Relaxed structures from a DFT study of W substituting for Al at the coincidence interface of NiAl(110) with N-terminated wurtzite AlN(000-1)

They can include metastable forms and reference structures, such as a clean host or a free molecule. Learned potentials proposed many of the starting structures, and made any amorphous part.

A periodic cell (Al97N44Ni54W), relaxed in r2SCAN with the first 38 atoms held:
196
Lattice="0 8.0993 0 -11.4542 0 0 0.2327 -0.3445 24.4566" pbc="T T T"
N -10.831 3.317 20.547
N -6.683 7.758 20.545
N -9.78 0.406 20.621
N -1.451 1.138 20.65
N -4.585 1.871 20.622
N -7.696 2.583 20.568
N -2.509 4.079 20.589
N -5.62 4.825 20.615
N -8.712 5.543 20.612
N -0.382 6.274 20.596
N -3.549 7.023 20.559
Al -2.155 5.847 21.09
Al -3.206 0.655 21.216
Al -6.334 1.389 21.159
Al -9.443 2.183 21.192
Al -1.115 2.923 21.241
Al -10.458 5.036 21.162
Al -5.301 6.611 21.161
Al -0.059 -0.08 21.291
Al -4.247 3.633 21.283
Al -7.349 4.309 21.256
Al -8.4 7.311 21.261
Ni -6.362 7.704 23.45
Ni -9.267 3.592 23.529
Ni -3.523 7.71 23.565
Al -10.706 1.596 23.739
Al -7.821 1.606 23.709
Al -4.938 1.633 23.685
Al -2.098 1.623 23.724
Ni -6.432 3.643 23.675
Ni -0.684 3.629 23.657
Ni -3.584 3.658 23.727
Al -7.819 5.661 23.746
Ni -9.199 7.661 23.707
Ni -0.631 7.693 23.741
Al -10.674 5.668 23.791
Al -4.978 5.652 23.759
Al -2.094 5.662 23.805
Al -10.911 3.971 1.222
Al -8.074 3.971 1.226
Al -8.023 8.028 1.22
Al -5.211 8.041 1.179
Al -2.362 8.037 1.231
Ni -9.477 1.928 1.267
Ni -0.917 1.948 1.296
Ni -6.62 1.975 1.266
Ni -3.783 1.978 1.294
Al -5.213 3.985 1.267
Al -2.339 3.985 1.255
Ni -9.46 6.002 1.323
Ni -6.634 5.991 1.333
Ni -3.797 6.015 1.297
Ni -0.894 6.01 1.299
Al -10.908 8.025 1.267
Ni -6.616 8.03 3.246
Al -10.938 1.953 3.274
Al -8.058 1.952 3.272
Al -5.192 1.954 3.28
Al -2.35 1.953 3.292
Ni -9.496 3.974 3.257
Ni -6.628 3.982 3.313
Ni -3.771 3.981 3.321
Ni -0.915 3.972 3.267
Al -10.932 5.998 3.305
Al -8.061 6.001 3.325
Al -5.197 6.005 3.32
Al -2.343 6.004 3.305
Ni -9.485 8.027 3.286
Ni -3.781 8.028 3.251
Ni -0.926 8.026 3.276
Ni -6.6 1.952 5.247
Al -10.953 -0.073 5.289
Al -2.356 -0.075 5.32
Ni -9.523 1.939 5.25
Ni -0.94 1.943 5.297
Ni -3.764 1.957 5.317
Al -10.944 3.978 5.289
Al -8.087 3.979 5.298
Al -5.195 3.979 5.348
Al -2.335 3.979 5.34
Ni -9.53 6.012 5.339
Ni -6.62 5.978 5.344
Ni -3.757 5.991 5.341
Ni -0.918 6.015 5.333
Al -8.05 8.018 5.284
Al -5.189 8.02 5.304
Al -8.057 1.955 7.183
Ni -9.534 -0.077 7.269
Ni -6.612 -0.1 7.308
Ni -0.903 -0.063 7.321
Al -10.976 1.981 7.298
Al -5.217 1.969 7.328
Ni -9.52 3.964 7.301
Ni -6.684 4.006 7.341
Ni -0.922 3.972 7.347
Al -8.098 6.007 7.326
Ni -3.767 -0.057 7.352
Al -2.352 1.944 7.403
Ni -3.749 3.99 7.415
Al -10.94 5.956 7.4
Al -5.192 6.006 7.385
Al -2.32 6.009 7.407
Ni -9.46 1.928 9.097
Al -8.073 0.039 9.245
Ni -6.773 2.05 9.209
Al -10.819 -0.067 9.364
Al -2.271 -0.079 9.37
Al -5.28 -0.049 9.367
Ni -0.806 1.857 9.434
Ni -10.903 3.912 9.397
Al -8.263 3.986 9.406
Al -5.318 4.034 9.376
Ni -9.486 6.085 9.415
Ni -6.751 6.085 9.379
Ni -3.938 1.98 9.462
W -2.269 3.909 9.472
Ni -3.721 5.995 9.493
Ni -0.806 6.01 9.492
Ni -3.724 -0.116 11.208
Al -10.293 2.194 11.226
Ni -0.665 -0.024 11.297
Al -5.765 1.967 11.291
Ni -3.961 3.831 11.311
Ni -6.853 4.343 11.279
Al -10.734 5.319 11.295
Al -5.235 6.088 11.341
Al -8.11 6.478 11.305
Al -2.508 1.812 11.44
Ni -0.908 3.474 11.386
Al -2.238 5.906 11.424
N -9.513 2.156 12.998
N -8.347 7.253 13.03
N -3.154 0.768 13.091
N -6.248 1.458 13.065
N -0.085 -0.042 13.182
N -7.356 4.376 13.194
N -10.481 5.171 13.177
N -5.26 6.575 13.187
N -1.135 2.927 13.298
N -4.209 3.667 13.287
N -2.147 5.881 13.297
Al -9.774 0.376 13.608
Al -7.724 2.612 13.591
Al -10.832 3.383 13.73
Al -3.519 7.088 13.744
Al -6.627 7.795 13.654
Al -1.384 1.144 13.802
Al -4.541 1.922 13.783
Al -2.49 4.12 13.814
Al -5.615 4.8 13.777
Al -8.719 5.536 13.774
Al -0.403 6.343 13.797
N -9.758 0.385 15.549
N -7.699 2.589 15.547
N -10.792 3.346 15.632
N -8.728 5.551 15.645
N -3.531 7.058 15.647
N -6.656 7.773 15.572
N -1.44 1.13 15.676
N -4.56 1.867 15.658
N -2.483 4.094 15.709
N -5.613 4.818 15.668
N -0.389 6.289 15.684
Al -0.039 -0.046 16.223
Al -6.324 1.423 16.183
Al -9.424 2.135 16.174
Al -1.098 2.9 16.222
Al -4.234 3.638 16.237
Al -7.358 4.342 16.195
Al -10.466 5.099 16.236
Al -2.148 5.857 16.236
Al -5.285 6.585 16.197
Al -8.394 7.317 16.189
Al -3.185 0.698 16.258
N -0.06 -0.02 18.124
N -3.194 0.722 18.144
N -6.322 1.444 18.087
N -9.437 2.161 18.079
N -1.113 2.912 18.117
N -4.25 3.653 18.13
N -7.364 4.375 18.101
N -10.471 5.119 18.127
N -2.153 5.873 18.137
N -5.292 6.601 18.098
N -8.412 7.332 18.089
Al -9.775 0.42 18.715
Al -1.441 1.163 18.733
Al -4.583 1.902 18.71
Al -7.702 2.621 18.672
Al -10.819 3.35 18.665
Al -2.499 4.097 18.689
Al -5.624 4.839 18.702
Al -8.722 5.573 18.701
Al -0.391 6.317 18.692
Al -3.547 7.057 18.671
Al -6.672 7.786 18.658

A periodic cell (Al97N44Ni54W), relaxed in r2SCAN with the first 38 atoms held:
196
Lattice="0 8.0993 0 -11.4542 0 0 0.2327 -0.3445 24.4566" pbc="T T T"
N -10.831 3.317 20.547
N -6.683 7.758 20.545
N -9.78 0.406 20.621
N -1.451 1.138 20.65
N -4.585 1.871 20.622
N -7.696 2.583 20.568
N -2.509 4.079 20.589
N -5.62 4.825 20.615
N -8.712 5.543 20.612
N -0.382 6.274 20.596
N -3.549 7.023 20.559
Al -2.155 5.847 21.09
Al -3.206 0.655 21.216
Al -6.334 1.389 21.159
Al -9.443 2.183 21.192
Al -1.115 2.923 21.241
Al -10.458 5.036 21.162
Al -5.301 6.611 21.161
Al -0.059 -0.08 21.291
Al -4.247 3.633 21.283
Al -7.349 4.309 21.256
Al -8.4 7.311 21.261
Ni -6.362 7.704 23.45
Ni -9.267 3.592 23.529
Ni -3.523 7.71 23.565
Al -10.706 1.596 23.739
Al -7.821 1.606 23.709
Al -4.938 1.633 23.685
Al -2.098 1.623 23.724
Ni -6.432 3.643 23.675
Ni -0.684 3.629 23.657
Ni -3.584 3.658 23.727
Al -7.819 5.661 23.746
Ni -9.199 7.661 23.707
Ni -0.631 7.693 23.741
Al -10.674 5.668 23.791
Al -4.978 5.652 23.759
Al -2.094 5.662 23.805
Al -10.909 3.974 1.223
Al -8.072 3.974 1.225
Al -8.019 8.03 1.224
Al -5.206 8.043 1.181
Al -2.358 8.038 1.234
Ni -9.475 1.929 1.266
Ni -6.616 1.978 1.268
Ni -3.776 1.98 1.295
Ni -0.912 1.95 1.293
Al -5.207 3.987 1.266
Al -2.333 3.987 1.254
Ni -9.457 6.006 1.326
Ni -6.629 5.992 1.332
Ni -3.791 6.014 1.299
Ni -0.889 6.009 1.3
Al -10.905 8.027 1.268
Ni -6.604 8.037 3.249
Al -10.933 1.96 3.274
Al -8.053 1.957 3.272
Al -5.18 1.961 3.279
Al -2.339 1.963 3.294
Ni -9.494 3.981 3.254
Ni -6.622 3.988 3.305
Ni -3.755 3.987 3.315
Ni -0.908 3.982 3.273
Al -10.928 6.005 3.31
Al -8.055 6.01 3.325
Al -5.186 6.012 3.319
Al -2.332 6.009 3.31
Ni -9.483 8.033 3.292
Ni -3.77 8.036 3.258
Ni -0.917 8.032 3.28
Ni -9.517 1.95 5.248
Ni -6.586 1.964 5.242
Al -10.94 -0.062 5.295
Al -8.036 -0.074 5.282
Al -5.173 -0.067 5.309
Al -2.347 -0.061 5.32
Ni -3.748 1.977 5.318
Ni -0.929 1.961 5.303
Al -10.943 3.989 5.302
Al -8.073 3.988 5.287
Al -5.181 3.988 5.336
Ni -9.523 6.021 5.345
Ni -6.604 5.984 5.335
Ni -3.742 6.001 5.342
Al -2.317 3.992 5.361
Ni -0.91 6.025 5.352
Al -8.035 1.956 7.171
Ni -9.51 -0.072 7.274
Ni -6.59 -0.086 7.301
Ni -0.907 -0.051 7.33
Al -10.959 1.992 7.3
Al -5.201 1.976 7.332
Ni -9.491 3.974 7.277
Ni -6.666 4.013 7.33
Al -8.071 6.024 7.32
Ni -3.739 -0.039 7.388
Al -2.335 1.974 7.41
Ni -3.767 3.988 7.386
Ni -0.897 3.989 7.4
Al -10.915 5.963 7.415
Al -5.178 6.019 7.377
Al -2.318 6.009 7.422
Ni -9.424 1.941 9.073
Al -8.041 0.06 9.242
Ni -6.765 2.084 9.215
Al -10.811 -0.057 9.347
Al -5.276 -0.03 9.361
Ni -10.79 3.949 9.399
Al -2.345 3.933 9.414
Al -8.253 4.005 9.4
Al -5.31 4.033 9.363
Ni -9.426 6.124 9.414
Ni -6.715 6.087 9.38
W -2.237 -0.051 9.464
Ni -3.899 1.948 9.476
Ni -0.757 1.903 9.458
Ni -3.749 6.021 9.5
Ni -0.816 5.958 9.503
Ni -3.772 -0.026 11.247
Al -10.254 2.251 11.188
Ni -0.621 -0.114 11.288
Al -5.768 1.945 11.294
Ni -0.898 3.631 11.265
Ni -3.992 3.853 11.312
Ni -6.838 4.342 11.274
Al -10.721 5.41 11.295
Al -8.084 6.492 11.309
Al -2.241 5.889 11.42
Al -5.228 6.109 11.352
Al -2.448 1.915 11.53
N -9.534 2.163 12.977
N -8.354 7.254 13.036
N -3.168 0.772 13.141
N -6.264 1.458 13.074
N -0.093 -0.046 13.204
N -1.191 2.894 13.166
N -7.367 4.381 13.186
N -10.499 5.168 13.178
N -5.267 6.58 13.201
N -4.225 3.659 13.276
N -2.164 5.881 13.298
Al -9.785 0.378 13.602
Al -7.739 2.618 13.586
Al -10.873 3.377 13.688
Al -6.638 7.796 13.665
Al -1.396 1.125 13.815
Al -4.557 1.919 13.797
Al -2.509 4.116 13.79
Al -5.627 4.802 13.772
Al -8.734 5.533 13.772
Al -0.417 6.34 13.8
Al -3.529 7.089 13.761
N -9.764 0.387 15.545
N -7.715 2.591 15.542
N -10.824 3.34 15.597
N -8.74 5.548 15.643
N -6.666 7.772 15.58
N -1.446 1.135 15.679
N -4.576 1.869 15.669
N -2.486 4.085 15.689
N -5.621 4.815 15.664
N -0.401 6.287 15.687
N -3.538 7.053 15.66
Al -0.044 -0.049 16.221
Al -6.339 1.424 16.187
Al -9.441 2.137 16.162
Al -1.111 2.899 16.234
Al -4.241 3.637 16.236
Al -7.366 4.341 16.193
Al -10.48 5.092 16.224
Al -2.156 5.849 16.235
Al -5.295 6.582 16.201
Al -8.405 7.316 16.189
Al -3.196 0.697 16.258
N -0.066 -0.022 18.122
N -3.198 0.722 18.144
N -6.331 1.444 18.089
N -9.447 2.164 18.07
N -1.119 2.912 18.12
N -4.253 3.654 18.128
N -7.369 4.374 18.099
N -10.477 5.114 18.118
N -2.158 5.868 18.136
N -5.299 6.6 18.1
N -8.42 7.331 18.089
Al -9.781 0.421 18.714
Al -1.446 1.161 18.735
Al -4.589 1.902 18.71
Al -7.71 2.622 18.672
Al -10.824 3.35 18.668
Al -2.505 4.096 18.695
Al -5.629 4.838 18.703
Al -8.728 5.572 18.699
Al -0.395 6.314 18.69
Al -3.552 7.055 18.671
Al -6.679 7.785 18.659

A periodic cell (Al97N44Ni54W), relaxed in r2SCAN with the first 38 atoms held:
196
Lattice="0 8.0993 0 -11.4542 0 0 0.2327 -0.3445 24.4566" pbc="T T T"
N -10.831 3.317 20.547
N -6.683 7.758 20.545
N -9.78 0.406 20.621
N -1.451 1.138 20.65
N -4.585 1.871 20.622
N -7.696 2.583 20.568
N -2.509 4.079 20.589
N -5.62 4.825 20.615
N -8.712 5.543 20.612
N -0.382 6.274 20.596
N -3.549 7.023 20.559
Al -2.155 5.847 21.09
Al -3.206 0.655 21.216
Al -6.334 1.389 21.159
Al -9.443 2.183 21.192
Al -1.115 2.923 21.241
Al -10.458 5.036 21.162
Al -5.301 6.611 21.161
Al -0.059 -0.08 21.291
Al -4.247 3.633 21.283
Al -7.349 4.309 21.256
Al -8.4 7.311 21.261
Ni -6.362 7.704 23.45
Ni -9.267 3.592 23.529
Ni -3.523 7.71 23.565
Al -10.706 1.596 23.739
Al -7.821 1.606 23.709
Al -4.938 1.633 23.685
Al -2.098 1.623 23.724
Ni -6.432 3.643 23.675
Ni -0.684 3.629 23.657
Ni -3.584 3.658 23.727
Al -7.819 5.661 23.746
Ni -9.199 7.661 23.707
Ni -0.631 7.693 23.741
Al -10.674 5.668 23.791
Al -4.978 5.652 23.759
Al -2.094 5.662 23.805
Al -10.914 3.969 1.223
Al -8.074 3.97 1.227
Al -8.022 8.025 1.221
Al -5.21 8.038 1.178
Al -2.363 8.033 1.229
Ni -9.477 1.927 1.263
Ni -0.918 1.945 1.291
Ni -6.619 1.972 1.263
Ni -3.784 1.974 1.292
Al -5.21 3.983 1.268
Al -2.338 3.983 1.256
Ni -9.46 5.999 1.323
Ni -6.631 5.989 1.334
Ni -3.797 6.013 1.299
Ni -0.895 6.006 1.301
Al -10.907 8.022 1.264
Ni -6.613 8.021 3.248
Ni -3.776 8.02 3.25
Al -10.94 1.946 3.267
Al -8.06 1.944 3.266
Al -5.187 1.945 3.276
Al -2.347 1.946 3.287
Ni -9.503 3.968 3.257
Ni -6.623 3.974 3.312
Ni -3.761 3.971 3.326
Ni -0.92 3.965 3.276
Al -10.936 5.989 3.306
Al -8.062 5.993 3.324
Al -5.191 5.996 3.323
Al -2.34 5.994 3.311
Ni -9.49 8.02 3.283
Ni -0.924 8.019 3.267
Ni -9.533 1.925 5.24
Ni -6.599 1.93 5.235
Ni -3.751 1.942 5.307
Ni -0.941 1.935 5.288
Al -10.958 3.964 5.3
Al -8.088 3.965 5.281
Al -5.188 3.962 5.344
Ni -9.54 5.991 5.341
Ni -6.613 5.968 5.342
Al -10.956 8.012 5.28
Al -8.054 7.999 5.278
Al -5.179 8.005 5.304
Al -2.352 8.01 5.313
Al -2.327 3.967 5.371
Ni -3.747 5.975 5.35
Ni -0.919 6.001 5.351
Al -8.063 1.925 7.165
Ni -0.902 -0.079 7.318
Al -5.202 1.945 7.313
Al -10.975 1.963 7.283
Ni -9.514 3.941 7.274
Ni -6.684 3.972 7.323
Al -8.092 5.996 7.324
Ni -9.555 7.996 7.261
Ni -6.605 7.993 7.283
Ni -3.748 -0.077 7.36
Al -2.349 1.941 7.394
Ni -3.788 3.973 7.433
Ni -0.9 3.951 7.423
Al -10.932 5.931 7.41
Al -5.199 5.994 7.394
Al -2.317 5.98 7.417
Ni -9.463 1.906 9.077
Al -8.084 0.029 9.22
Ni -6.765 2.028 9.176
Al -10.853 -0.07 9.355
Al -5.267 -0.063 9.351
Al -2.233 -0.098 9.367
Ni -3.898 1.941 9.449
Ni -0.811 1.886 9.399
Ni -10.812 3.901 9.416
Al -2.332 3.922 9.419
Al -8.278 3.973 9.402
W -5.367 4.009 9.445
Ni -9.479 6.103 9.416
Ni -6.764 6.084 9.424
Ni -0.791 5.946 9.501
Ni -3.736 5.994 9.494
Ni -3.689 -0.082 11.185
Al -10.331 2.177 11.211
Ni -0.671 -0.01 11.293
Al -5.737 1.901 11.277
Ni -0.927 3.577 11.296
Ni -3.942 3.821 11.324
Ni -6.902 4.427 11.308
Al -10.716 5.339 11.304
Al -8.139 6.552 11.317
Al -2.223 5.896 11.417
Al -5.209 6.144 11.364
Al -2.449 1.851 11.459
N -9.526 2.166 12.982
N -3.154 0.772 13.097
N -6.252 1.468 13.058
N -8.352 7.276 13.054
N -0.085 -0.035 13.186
N -1.147 2.925 13.221
N -7.356 4.386 13.218
N -10.48 5.177 13.183
N -5.263 6.58 13.21
N -4.198 3.674 13.305
N -2.147 5.889 13.296
Al -9.781 0.391 13.616
Al -7.733 2.62 13.59
Al -10.844 3.39 13.712
Al -3.517 7.097 13.746
Al -6.627 7.806 13.668
Al -1.386 1.147 13.798
Al -4.536 1.928 13.782
Al -2.483 4.125 13.803
Al -5.611 4.806 13.79
Al -8.718 5.546 13.78
Al -0.404 6.35 13.797
N -7.703 2.593 15.546
N -9.761 0.394 15.553
N -10.802 3.35 15.617
N -6.657 7.78 15.581
N -1.44 1.142 15.67
N -4.563 1.87 15.658
N -2.473 4.096 15.703
N -5.611 4.82 15.677
N -8.731 5.558 15.651
N -0.39 6.297 15.684
N -3.529 7.061 15.651
Al -0.041 -0.039 16.222
Al -6.326 1.43 16.187
Al -9.429 2.143 16.172
Al -1.098 2.905 16.231
Al -4.228 3.64 16.234
Al -7.359 4.347 16.195
Al -10.47 5.103 16.231
Al -2.147 5.859 16.235
Al -5.284 6.589 16.2
Al -8.397 7.324 16.192
Al -3.185 0.702 16.256
N -0.062 -0.017 18.124
N -3.193 0.725 18.143
N -6.323 1.448 18.089
N -9.44 2.166 18.077
N -1.113 2.914 18.12
N -4.247 3.655 18.128
N -7.365 4.377 18.101
N -10.473 5.12 18.124
N -2.153 5.874 18.137
N -5.292 6.604 18.1
N -8.414 7.336 18.092
Al -9.777 0.424 18.715
Al -1.442 1.165 18.736
Al -4.583 1.905 18.71
Al -7.703 2.625 18.672
Al -10.819 3.353 18.668
Al -2.499 4.099 18.691
Al -5.624 4.841 18.7
Al -8.723 5.576 18.7
Al -0.392 6.319 18.692
Al -3.547 7.059 18.671
Al -6.673 7.789 18.659

A periodic cell (Al97N44Ni54W), relaxed in r2SCAN with the first 38 atoms held:
196
Lattice="0 8.0993 0 -11.4542 0 0 0.2327 -0.3445 24.4566" pbc="T T T"
N -10.831 3.317 20.547
N -6.683 7.758 20.545
N -9.78 0.406 20.621
N -1.451 1.138 20.65
N -4.585 1.871 20.622
N -7.696 2.583 20.568
N -2.509 4.079 20.589
N -5.62 4.825 20.615
N -8.712 5.543 20.612
N -0.382 6.274 20.596
N -3.549 7.023 20.559
Al -2.155 5.847 21.09
Al -3.206 0.655 21.216
Al -6.334 1.389 21.159
Al -9.443 2.183 21.192
Al -1.115 2.923 21.241
Al -10.458 5.036 21.162
Al -5.301 6.611 21.161
Al -0.059 -0.08 21.291
Al -4.247 3.633 21.283
Al -7.349 4.309 21.256
Al -8.4 7.311 21.261
Ni -6.362 7.704 23.45
Ni -9.267 3.592 23.529
Ni -3.523 7.71 23.565
Al -10.706 1.596 23.739
Al -7.821 1.606 23.709
Al -4.938 1.633 23.685
Al -2.098 1.623 23.724
Ni -6.432 3.643 23.675
Ni -0.684 3.629 23.657
Ni -3.584 3.658 23.727
Al -7.819 5.661 23.746
Ni -9.199 7.661 23.707
Ni -0.631 7.693 23.741
Al -10.674 5.668 23.791
Al -4.978 5.652 23.759
Al -2.094 5.662 23.805
Al -10.908 3.974 1.223
Al -8.069 3.974 1.225
Al -8.017 8.031 1.223
Al -5.203 8.044 1.181
Al -2.355 8.039 1.234
Ni -9.473 1.93 1.264
Ni -6.614 1.979 1.266
Ni -3.775 1.979 1.294
Ni -0.911 1.952 1.294
Al -5.205 3.987 1.266
Al -2.331 3.988 1.256
Ni -9.456 6.006 1.324
Ni -6.627 5.993 1.33
Ni -3.79 6.016 1.296
Ni -0.887 6.012 1.298
Al -10.903 8.028 1.267
Ni -6.599 8.036 3.246
Al -10.932 1.958 3.275
Al -8.048 1.956 3.271
Al -5.173 1.959 3.279
Al -2.336 1.959 3.296
Ni -9.492 3.98 3.251
Ni -6.614 3.987 3.303
Ni -3.75 3.987 3.321
Ni -0.906 3.981 3.276
Al -10.924 6.004 3.31
Al -8.052 6.008 3.322
Al -5.182 6.01 3.318
Al -2.327 6.008 3.308
Ni -9.481 8.034 3.291
Ni -3.763 8.03 3.257
Ni -0.916 8.032 3.277
Ni -9.514 1.943 5.246
Ni -6.576 1.956 5.241
Al -10.938 -0.069 5.295
Al -5.167 -0.072 5.305
Al -2.335 -0.069 5.323
Ni -3.739 1.968 5.327
Ni -0.928 1.954 5.308
Al -10.938 3.983 5.301
Al -8.066 3.984 5.279
Al -5.176 3.984 5.333
Ni -9.518 6.013 5.344
Ni -6.6 5.985 5.333
Ni -3.733 5.998 5.34
Al -8.035 8.021 5.28
Al -2.312 3.987 5.364
Ni -0.904 6.014 5.352
Al -8.024 1.953 7.162
Ni -9.514 -0.078 7.279
Ni -6.589 -0.09 7.301
Ni -0.882 -0.065 7.336
Al -10.953 1.986 7.291
Al -5.19 1.972 7.326
Ni -9.475 3.96 7.263
Ni -6.656 4.01 7.325
Al -8.066 6.02 7.317
Ni -3.735 -0.05 7.365
Al -2.332 1.966 7.412
Ni -3.772 4.003 7.395
Ni -0.89 3.98 7.417
Al -10.903 5.957 7.414
Al -5.176 6.022 7.368
Al -2.307 6.009 7.412
Ni -9.417 1.947 9.063
Al -8.041 0.072 9.246
Ni -6.751 2.079 9.203
Al -10.825 -0.041 9.363
Al -5.26 -0.025 9.359
Al -2.231 -0.044 9.359
Ni -10.752 3.963 9.391
Al -8.233 4.014 9.389
Al -2.365 3.95 9.394
Al -5.311 4.051 9.373
Ni -6.707 6.104 9.376
Ni -9.417 6.152 9.427
Ni -0.748 1.946 9.482
Ni -3.928 1.974 9.508
Ni -3.754 6.037 9.462
Ni -0.791 5.966 9.485
Ni -3.681 -0.045 11.176
Al -10.27 2.231 11.173
Ni -0.866 3.746 11.198
Ni -0.687 0.07 11.324
Al -5.772 1.933 11.291
Ni -3.995 3.768 11.342
Ni -6.828 4.363 11.273
Al -10.67 5.459 11.288
Al -8.057 6.51 11.314
W -2.345 1.923 11.447
Al -2.241 5.951 11.388
Al -5.207 6.138 11.357
N -9.549 2.163 12.968
N -8.355 7.258 13.044
N -3.165 0.761 13.14
N -6.27 1.457 13.073
N -0.092 -0.06 13.2
N -1.212 2.894 13.151
N -7.377 4.379 13.186
N -10.501 5.173 13.174
N -5.28 6.573 13.217
N -4.236 3.67 13.303
N -2.166 5.882 13.276
Al -9.783 0.378 13.6
Al -7.746 2.617 13.579
Al -10.876 3.382 13.678
Al -6.64 7.797 13.673
Al -1.388 1.108 13.83
Al -4.565 1.92 13.791
Al -2.521 4.129 13.793
Al -5.645 4.806 13.778
Al -8.735 5.536 13.773
Al -0.425 6.329 13.8
Al -3.54 7.078 13.751
N -9.771 0.386 15.542
N -7.722 2.59 15.538
N -10.833 3.341 15.585
N -8.745 5.548 15.643
N -6.67 7.773 15.585
N -1.448 1.134 15.684
N -4.578 1.865 15.664
N -2.488 4.087 15.686
N -5.628 4.812 15.67
N -0.406 6.287 15.684
N -3.54 7.05 15.653
Al -0.045 -0.052 16.227
Al -6.344 1.424 16.187
Al -9.447 2.137 16.159
Al -1.115 2.9 16.235
Al -4.245 3.635 16.234
Al -7.373 4.339 16.195
Al -10.484 5.091 16.222
Al -2.161 5.851 16.239
Al -5.298 6.581 16.2
Al -8.409 7.315 16.19
Al -3.201 0.694 16.258
N -0.068 -0.023 18.124
N -3.201 0.721 18.143
N -6.333 1.445 18.088
N -9.451 2.164 18.067
N -1.121 2.911 18.119
N -4.253 3.653 18.126
N -7.373 4.374 18.099
N -10.48 5.112 18.115
N -2.161 5.868 18.136
N -5.3 6.6 18.099
N -8.423 7.332 18.089
Al -9.783 0.421 18.716
Al -1.448 1.16 18.737
Al -4.591 1.902 18.711
Al -7.713 2.622 18.672
Al -10.826 3.35 18.67
Al -2.507 4.096 18.697
Al -5.631 4.838 18.703
Al -8.731 5.572 18.7
Al -0.397 6.313 18.693
Al -3.555 7.055 18.673
Al -6.681 7.785 18.659
